DFT results

We ran detailed balance with unit sticking on rev-vdW-DF2 on MoOF2* on Mo(110) (remark: this method missed its lab check on binding energies; some starts fell apart, so it may be short-lived) and found that its log10(k_des/s⁻¹) at 200 °C is -28.3, its log10(k_des/s⁻¹) at 300 °C is -20.2 and its log10(k_des/s⁻¹) at 400 °C is -14.5.
We ran detailed balance with unit sticking on r2SCAN+rVV10//rev-vdW-DF2 on Ru(CH2CHCH2)2(cod) adsorbed on Ru(0001) (cod: 1,5-cyclooctadiene) (remark: the same calculation in rev-vdW-DF2 missed its lab check on binding energies) and found that its log10(k_des/s⁻¹) at 200 °C is -3.0, its log10(k_des/s⁻¹) at 300 °C is 0.6 and its log10(k_des/s⁻¹) at 400 °C is 3.0.